Compound, Space group, Case, Method, Remark, Result, observed
orthorhombic Pt-Cu-Al compound PtCu2Al3, Cmmm, -, r²SCAN, -, cell parameter a 4.029 Å; b 12.02 Å; c lattice constant 3.335 Å; D_calc 8.287 g cm⁻³; average nearest-neighbour interatomic distance 2.579 Å, -
orthorhombic V-Mn-Ir-Ni compound VMnIrNi, Pmmm, -2% axial strain in the [100] direction, r²SCAN, doubtful, cell parameter a 3.684 Å; b 3.599 Å; c lattice constant 3.835 Å; D_calc 11.65 g cm⁻³; average nearest-neighbour interatomic distance 2.575 Å; distance from iridium to the closest atom in its first coordination shell 2.575 Å, -
zinc-blende CdTe, F-43m, at 1 GPa, r²SCAN, -, cell parameter a 6.508 Å; D_calc 5.784 g cm⁻³; average nearest-neighbour interatomic distance 2.818 Å; distance from tellurium to the closest atom in its first coordination shell 2.818 Å; maximum first-shell Te–neighbour separation r_max 2.818 Å; volumetric change -2.286 %, "CdTe (cubic, F-43m) at ambient pressure: density = 5.85 g/cm³; CdTe (zincblende, F-43m) at ambient pressure: a = 6.481 Å (300 K)"
LuCoPO, P4/nmm, -1.5% biaxial strain in the (001) plane, r²SCAN, -, cell parameter a 3.715 Å; c lattice constant 7.855 Å; D_calc 8.604 g cm⁻³; average nearest-neighbour interatomic distance 2.175 Å; distance from phosphorus to the closest atom in its first coordination shell 2.181 Å; maximum first-shell P–neighbour separation r_max 2.181 Å, -
hexagonal Y-Sc-Ga compound Y2ScGa6, P6/mmm, -, r²SCAN, -, cell parameter a 7.184 Å; c lattice constant 4.048 Å; D_calc 5.885 g cm⁻³; average nearest-neighbour interatomic distance 2.631 Å, -
HfTa2C3, Immm, -, r²SCAN, -, cell parameter a 3.191 Å; b 4.518 Å; c lattice constant 9.571 Å; D_calc 13.87 g cm⁻³; average nearest-neighbour interatomic distance 2.245 Å, -
Ba3OS2, P-3m1, -, HSE, -, cell parameter a 4.300 Å; c lattice constant 10.66 Å; D_calc 4.789 g cm⁻³; average nearest-neighbour interatomic distance 3.015 Å, -
orthorhombic Zr-Ti-Nb compound Zr2TiNb6, Fmmm, -, r²SCAN, -, cell parameter a 4.739 Å; b 10.13 Å; c lattice constant 14.28 Å; D_calc 7.632 g cm⁻³; average nearest-neighbour interatomic distance 2.815 Å; distance from titanium to the closest atom in its first coordination shell 2.963 Å, -
trigonal Ba-Mg-Zn-Ga compound BaMgZn2Ga2, P-3m1, -, r²SCAN, -, cell parameter a 4.402 Å; c lattice constant 7.908 Å; D_calc 5.405 g cm⁻³; average nearest-neighbour interatomic distance 2.763 Å, -
tetragonal BiSnO2Br, I4mm, -, r²SCAN+rVV10, -, cell parameter a 3.899 Å; c lattice constant 13.07 Å; D_calc 7.349 g cm⁻³; average nearest-neighbour interatomic distance 2.472 Å, -
Cu2AlBSe4, I-4, +3% uniaxial strain along [001], HSE, -, cell parameter a 5.406 Å; c lattice constant 10.71 Å; D_calc 5.103 g cm⁻³; average nearest-neighbour interatomic distance 2.213 Å; distance from aluminum to the closest atom in its first coordination shell 2.411 Å; maximum first-shell Al–neighbour separation r_max 2.411 Å, -
GaCl2I, P-1, at 0.5 GPa, HSE06+D3, -, cell parameter a 6.667 Å; b 6.762 Å; c lattice constant 7.338 Å; D_calc 3.450 g cm⁻³; average nearest-neighbour interatomic distance 2.253 Å; distance from gallium to the closest atom in its first coordination shell 2.128 Å, -
rhombohedral scandium indium sulfide ScInS2, R-3m, -, r²SCAN, -, cell parameter a 3.758 Å; c lattice constant 22.30 Å; D_calc 4.091 g cm⁻³; average nearest-neighbour interatomic distance 2.738 Å, -
cubic Ca-Ag-In compound CaAg2In, Fm-3m, P = 4.5 GPa, r²SCAN, -, cell parameter a 6.859 Å; D_calc 7.629 g cm⁻³; average nearest-neighbour interatomic distance 2.970 Å; distance from silver to the closest atom in its first coordination shell 2.970 Å; maximum first-shell Ag–neighbour separation r_max 2.970 Å; volumetric change -6.048 %, -
monoclinic Hg3MgSSe2Te, Cm, (100) plane strained biaxially by -1.2%, r²SCAN, -, cell parameter a 8.752 Å; b 8.604 Å; c lattice constant 7.425 Å; D_calc 6.804 g cm⁻³; average nearest-neighbour interatomic distance 2.563 Å; distance from tellurium to the closest atom in its first coordination shell 2.784 Å, -
monoclinic Ca4ClF7, Pm, -, r²SCAN, -, cell parameter a 6.140 Å; b 3.718 Å; c lattice constant 8.137 Å; D_calc 2.973 g cm⁻³; average nearest-neighbour interatomic distance 2.292 Å; conventional unit-cell parameter β 98.62 degrees, -